r2SCAN meta-GGA predicts that the (1 1 0) facet of Ti₂NbRh₃ in #123 (4.1 Å thick layer) has a density of states within about 0.2 eV of the Fermi level of 1.082 states/eV per atom.

rev-vdW-DF2 predicts that the (112̄0) facet of ordered W₀.₇₅Mo₀.₂₅C in #187 (4.3 Å thick layer) has a density of states within about 0.2 eV of the Fermi level of 0.756 states/eV per atom.

r2SCAN meta-GGA predicts that the (112̄0) facet of CoCu₂Al₃ in #156 (5.4 Å thick layer) has a density of states within about 0.2 eV of the Fermi level of 0.384 states/eV per atom, a spin polarisation near the Fermi level of -9.75 % and a largest spin moment on one atom of 1.740 μB.

r2SCAN meta-GGA gives the (001) surface of NbNi2 in Cmcm (11.0 Å film) a density of states within about 0.2 eV of the Fermi level of 0.596 states/eV per atom.

r2SCAN meta-GGA gives the (0 1 0) facet of Ba₂SrTaO₆ in #12 (12.1 Å thick layer) a density of states within about 0.2 eV of the Fermi level of 1.022 states/eV per atom.

r2SCAN meta-GGA predicts that the (1 0 1) facet of Zr₃Au₂In in #123 (12.0 Å thick layer) has a density of states within about 0.2 eV of the Fermi level of 0.961 states/eV per atom.

vdW-DF3-opt2 predicts that the (1 0 1) facet of VMo₄Si₃ in #140 (10.7 Å thick layer) has a density of states within about 0.2 eV of the Fermi level of 0.843 states/eV per atom.

HSE06 hybrid DFT predicts that the (100) surface of Nb4Au in C2/m (20.2 Å film) has a density of states within about 0.2 eV of the Fermi level of 0.833 states/eV per atom.

r2SCAN meta-GGA gives the (110) surface of Ir4Co5 in I4/mmm (11.0 Å film) a density of states within about 0.2 eV of the Fermi level of 1.082 states/eV per atom, a spin polarisation near the Fermi level of -23.67 % and a largest spin moment on one atom of 2.115 μB.

r2SCAN+rVV10 gives Ti₂PSe₂ in #166 a density of states within about 0.2 eV of the Fermi level of 0.398 states/eV per atom.

HSE06 hybrid DFT predicts that the (1 0 1) facet of Ta₄IrCo in #124 (7.8 Å thick layer) has a density of states within about 0.2 eV of the Fermi level of 0.644 states/eV per atom.

GGA-PBEsol gives Ga₃NAsSb in #44 a density of states within about 0.2 eV of the Fermi level of 0.191 states/eV per atom.